{"formula": "Bi₂Ba₂O₂Se₃", "sg": "#12", "case": "uniaxially strained by -0.75% along [010]", "xc": "PBEsol", "maximum distance from Ba to its first-shell neighbors [Å]": 2.625, "average transverse strain [%]": 0.218}